Simulation summary

At the r2SCAN+SOC level, As_N in tetragonal Sr2RhPtN (P4/mmm) (1 in 6) shows a density of states within about 0.4 eV of the Fermi level of 0.433 states/eV per atom.